monoclinic Na₂LaYSe₄ (P2/m) / PET-MAD-S 1.6 (machine-learned potential) / GH 25.33 GPa / VRH Young's modulus 62.02 GPa / Poisson's ratio (Hill) 0.224 / isotropic aggregate VP 3.959 km/s / isotropic aggregate VS 2.361 km/s / θD from the mean sound velocity 259.6 K
monoclinic Ba₃In₂Ge₄ (C2/m) / PET-OMAD-S (machine-learned potential) / GH 24.58 GPa / VRH Young's modulus 61.12 GPa / Poisson's ratio (Hill) 0.243 / isotropic aggregate VP 3.453 km/s / isotropic aggregate VS 2.012 km/s / θD from the mean sound velocity 218.0 K
rhombohedral K₅AuAs₂ (R3̄m) / r²SCAN / GH 8.30 GPa / VRH Young's modulus 22.00 GPa / elastic modulus C11 37.59 GPa / elastic modulus C12 18.19 GPa / elastic modulus C13 6.13 GPa
rhombohedral V₃Ru₃Ga₂ (R3m) / PET-MAD-S 1.6 (machine-learned potential) / GH 81.44 GPa / VRH Young's modulus 216.2 GPa / elastic modulus C11 337.5 GPa / elastic modulus C12 161.6 GPa / elastic modulus C13 136.9 GPa / elastic modulus C33 335.2 GPa
LaIrGa5 (P4/mmm) / PET-OMat-S (machine-learned potential) / GH 51.98 GPa / VRH Young's modulus 128.1 GPa / elastic modulus C11 161.1 GPa / elastic modulus C12 23.78 GPa / elastic modulus C13 50.70 GPa / elastic modulus C33 146.0 GPa
tetragonal TiNb₂Cu (P4mm) / PET-OMat-S (machine-learned potential) / GH 41.50 GPa / VRH Young's modulus 113.2 GPa / elastic modulus C11 199.2 GPa / elastic modulus C12 134.2 GPa / elastic modulus C13 99.03 GPa / elastic modulus C33 191.1 GPa
rhombohedral TaCoSi (R3̄m) / PBEsol / GH 88.16 GPa / VRH Young's modulus 230.0 GPa / elastic modulus C11 304.2 GPa / elastic modulus C12 134.9 GPa / elastic modulus C13 142.8 GPa / elastic modulus C33 316.9 GPa
Ca3Sn2GeF18 (R32) / PET-MAD-S 1.6 (machine-learned potential) / GH 20.11 GPa / VRH Young's modulus 51.32 GPa / elastic modulus C11 50.21 GPa / elastic modulus C12 22.52 GPa / elastic modulus C13 33.82 GPa / elastic modulus C33 81.28 GPa
TaNi2Mo8 (C2/m) / SevenNet-l3i5 (machine-learned potential) / GH 45.80 GPa / VRH Young's modulus 128.8 GPa / Poisson's ratio (Hill) 0.406 / isotropic aggregate VP 5.257 km/s / isotropic aggregate VS 2.091 km/s / θD from the mean sound velocity 283.7 K
monoclinic Ba₂Au₂Sn (C2/c) / SevenNet-0 (machine-learned potential) / GH 11.95 GPa / VRH Young's modulus 32.02 GPa / Poisson's ratio (Hill) 0.340 / isotropic aggregate VP 2.440 km/s / isotropic aggregate VS 1.202 km/s / θD from the mean sound velocity 127.1 K
rhombohedral TiNbCo₄ (R3m) / PET-OMat-S (machine-learned potential) / GH 104.9 GPa / VRH Young's modulus 266.7 GPa / highest phonon frequency at q = 0 for the cell used in the calculation 358.6 cm⁻¹ / configurational energy (F4̄3m ordering taken as zero) 2.954 meV/atom / Poisson's ratio (Hill) 0.272 / isotropic aggregate VP 6.319 km/s
tetragonal FePd₃Ni₄ (I4/mmm) / PET-OMat-S (machine-learned potential) / GH 76.32 GPa / VRH Young's modulus 199.7 GPa / elastic modulus C11 241.3 GPa / elastic modulus C12 140.6 GPa / elastic modulus C13 142.9 GPa / elastic modulus C33 225.9 GPa
monoclinic Sc₃Ag₂Si₄ (C2/m) / SevenNet-l3i5 (machine-learned potential) / GH 29.43 GPa / VRH Young's modulus 79.77 GPa / Poisson's ratio (Hill) 0.355 / isotropic aggregate VP 5.220 km/s / isotropic aggregate VS 2.473 km/s / θD from the mean sound velocity 317.6 K
tetragonal ordered Cr₂In₀.₅Ga₀.₅ (P4/nmm) / PET-OMat-S (machine-learned potential) / GH 77.34 GPa / VRH Young's modulus 190.1 GPa / elastic modulus C11 221.7 GPa / elastic modulus C12 74.78 GPa / elastic modulus C13 79.32 GPa / elastic modulus C33 154.8 GPa
In4S4TeSe (Cm) / PET-MAD-S 1.6+D3(BJ) (machine-learned potential) / GH 10.36 GPa / VRH Young's modulus 28.26 GPa / Poisson's ratio (Hill) 0.364
CsAgF4 (P4/mmm) / SevenNet-0 (machine-learned potential) / GH 12.39 GPa / VRH Young's modulus 33.57 GPa / elastic modulus C11 88.69 GPa / elastic modulus C12 15.84 GPa / elastic modulus C13 18.82 GPa / elastic modulus C33 63.94 GPa
rhombohedral PbMoF₆ (R3̄) / CHGNet 0.3.0 (machine-learned potential) / GH 11.44 GPa / VRH Young's modulus 25.95 GPa / elastic modulus C11 23.51 GPa / elastic modulus C12 -2.28 GPa / elastic modulus C13 11.46 GPa / elastic modulus C33 29.11 GPa
tetragonal Ti₂Ag₃ (P4/nmm) / PET-OMat-S (machine-learned potential) / GH 29.06 GPa / VRH Young's modulus 80.16 GPa / energy relative to the I4/mmm phase -71.98 meV/atom / Poisson's ratio (Hill) 0.379
tetragonal Cs₂N₃Br (P4/mbm) / PBEsol / GH 8.87 GPa / VRH Young's modulus 22.53 GPa / elastic modulus C11 28.20 GPa / elastic modulus C12 11.98 GPa / elastic modulus C13 9.64 GPa
trigonal PtCu₅Al₄ (P3m1) / EAM (force field) / GH 25.71 GPa / VRH Young's modulus 70.32 GPa / elastic modulus C11 133.5 GPa / elastic modulus C12 87.68 GPa / elastic modulus C13 56.85 GPa / elastic modulus C33 130.5 GPa
W2Ag (Fmmm) / EAM (force field) / GH 82.63 GPa / VRH Young's modulus 218.2 GPa / Poisson's ratio (Hill) 0.321 / isotropic aggregate VP 4.473 km/s / isotropic aggregate VS 2.299 km/s / θD from the mean sound velocity 299.1 K
tetragonal Pt₂CoAl₄ (P4/mmm) / MACE-MPA-0 (machine-learned potential) / GH 52.83 GPa / VRH Young's modulus 142.4 GPa / elastic modulus C11 257.4 GPa / elastic modulus C12 80.53 GPa / elastic modulus C13 129.5 GPa / elastic modulus C33 215.2 GPa
Lu3Co2Zn (P4/mmm), on the lattice of Y3Co2Zn / PET-OMat-S (machine-learned potential) / GH 25.94 GPa / VRH Young's modulus 67.35 GPa / elastic modulus C11 107.7 GPa / elastic modulus C12 38.81 GPa / elastic modulus C13 46.57 GPa / elastic modulus C33 53.53 GPa
orthorhombic BaSBr (Immm) / PBEsol / GH 7.31 GPa / VRH Young's modulus 19.98 GPa / Poisson's ratio (Hill) 0.366 / isotropic aggregate VP 2.932 km/s / isotropic aggregate VS 1.347 km/s